DFT-r2SCAN predicts that a substitutional gallium impurity at the germanium site (site 3 of 6) in SnGe₆Si₃ (space group R3m) (1 in 18) has a DOS within ~0.4 eV of E_F of 0.098 states/eV per atom. r2SCAN+D3(BJ)-ATM gives HfTaC₂ (space group R3̄m) a DOS within ~0.4 eV of E_F of 0.256 states/eV per atom. DFT (LDA) predicts that a substitutional tellurium impurity at the selenium site in Ti₂SeS (space group Imm2) (25% Te) has a DOS within ~0.4 eV of E_F of 0.368 states/eV per atom. DFT-r2SCAN predicts that a neutral sulfur vacancy defect (4-fold site) in covellite CuS (36-atom cell) has a DOS within ~0.4 eV of E_F of 0.389 states/eV per atom. Experiment gives FePd (CuAu type, P4/mmm) an ordered moment of 2.9 μB (for Fe, ordered state). DFT-r2SCAN predicts that FePd (space group P6₃/mmc) has a DOS within ~0.4 eV of E_F of 0.857 states/eV per atom, an electron spin polarization in an energy window around E_F of -69.13 % and a largest single-site spin moment (m_max) of 3.134 μB. r2SCAN+rVV10 predicts that neutral interstitial molybdenum in TiMoS₂Se₂ (space group P3m1) (24-atom cell) has a DOS within ~0.4 eV of E_F of 0.368 states/eV per atom. DFT-PBE gives a substitutional lithium impurity at the silver site in AgO (space group P4₂/mmc) (25% Li) (remark: doubtful: the average over energy may be far from the value at the Fermi level itself, and can even change the other way) a DOS within ~0.4 eV of E_F of 0.357 states/eV per atom. DFT-r2SCAN predicts that TiAl₃ (space group C2/m) has a DOS within ~0.4 eV of E_F of 0.325 states/eV per atom. vdW-DF-C09 predicts that Nb₃W₅Se₈S₈ (space group P1) (remark: doubtful) has a DOS within ~0.4 eV of E_F of 0.375 states/eV per atom. GFN1-xTB (tight binding) predicts that a substitutional aluminum impurity at the silicon site (site 2 of 3) in CSi₇ (space group R3) (1 in 28) has a DOS within ~0.4 eV of E_F of 0.248 states/eV per atom. DFT (LDA) gives TaNbC₂ (space group P6̄m2) (remark: doubtful) a DOS within ~0.4 eV of E_F of 0.395 states/eV per atom. DFT-PBE predicts that Hf5N5O2 (space group C2/m) has a DOS within ~0.4 eV of E_F of 0.110 states/eV per atom. DFT (LDA) predicts that a substitutional tantalum impurity at the zirconium site in ZrMoTe₄ (space group P2₁/m) (25% Ta) has a DOS within ~0.4 eV of E_F of 0.458 states/eV per atom. DFT (LDA) gives a substitutional bromine impurity at the tellurium site (next to 1 Pt and 2 Ti) in TiPtSe₂Te₂ (space group Pm) (1 in 8) a DOS within ~0.4 eV of E_F of 0.296 states/eV per atom. PBE+D3(BJ) gives Bi substituting for Ta in TaSnSe4 (space group P-3m1) (1 in 4) a DOS within ~0.4 eV of E_F of 0.217 states/eV per atom. DFT-PBEsol predicts that a substitutional tin impurity at the aluminum site (site 1 of 3) in NbWAl₆ (space group Cmmm) (1 in 24) (remark: doubtful) has a DOS within ~0.4 eV of E_F of 0.388 states/eV per atom.